Within PBEsol, Si4C3Ge (space group I-42m) (ε_[001] = -0.8%, uniaxial) is found to have a strain energy per atom of 0.558 meV atom⁻¹ and a tension-positive uniaxial stress of -1.722 GPa.
2H-MoTe2 (biaxially strained by -1% in the (0001) plane) was studied in BEEF-vdW, where its strain energy per atom equals 2.433 meV atom⁻¹ and its average in-plane stress (σxx + σyy)/2 (tensile > 0) equals -1.393 GPa.
Within PBEsol, Be2Hg2STe3 (space group Pmm2) (-2% biaxial strain in the (001) plane) is found to have a strain energy per atom of 4.523 meV atom⁻¹ and an average in-plane stress (σxx + σyy)/2 (tensile > 0) of -1.454 GPa.
pseudocubic Si3P4 (space group P-43m) (biaxially strained by -1.5% in the (110) plane) was studied in vdW-DF, where its strain energy per atom equals 4.773 meV atom⁻¹ and its average in-plane stress (σxx + σyy)/2 (tensile > 0) equals -2.560 GPa.
HgTe (space group F-43m) (biaxially strained by -4.5% in the (001) plane) was studied in MACE-MPA-0 (machine-learned potential), where its strain energy per atom equals 18.68 meV atom⁻¹ and its average in-plane stress (σxx + σyy)/2 (tensile > 0) equals -1.787 GPa.
Within PET-OMat-S (machine-learned potential), YSc2AlN4 (space group R-3m) (biaxially strained by -0.8% in the (10-10) plane) is found to have a strain energy per atom of 1.849 meV atom⁻¹ and an average in-plane stress (σxx + σyy)/2 (tensile > 0) of -3.240 GPa.
half-Heusler TaFeSb (space group F-43m) (biaxially strained by +2.4% in the (111) plane) was studied in PET-OMat-S (machine-learned potential), where its strain energy per atom equals 15.56 meV atom⁻¹ and its average in-plane stress (σxx + σyy)/2 (tensile > 0) equals 5.918 GPa.
rock-salt MgSe (space group Fm-3m) (ε_[111] = -2.25%, uniaxial) was studied in PET-MAD-S 1.6 (machine-learned potential), where its strain energy per atom equals 3.938 meV atom⁻¹ and its tension-positive uniaxial stress equals -2.699 GPa.
Within MACE-MPA-0 (machine-learned potential), 8H-ZnS (biaxially strained by -2.4% in the (10-10) plane) is found to have a strain energy per atom of 9.122 meV atom⁻¹ and an average in-plane stress (σxx + σyy)/2 (tensile > 0) of -3.055 GPa.
KInS (space group P21/m) (biaxially strained by +3% in the (001) plane) was studied in r2SCAN, where its strain energy per atom equals 3.981 meV atom⁻¹ and its average in-plane stress (σxx + σyy)/2 (tensile > 0) equals 0.681 GPa.
Ca3MgO4 (space group Cmmm) (ε_[001] = -1.6%, uniaxial) was studied in BEEF-vdW, where its strain energy per atom equals 2.036 meV atom⁻¹ and its tension-positive uniaxial stress equals -2.955 GPa.
B2 CoAl (space group Pm-3m) (strained +1.5% in shear between [001] and [110]) was studied in PET-OMat-S (machine-learned potential), where its strain energy per atom equals 1.129 meV atom⁻¹ and its shearing stress equals 2.092 GPa.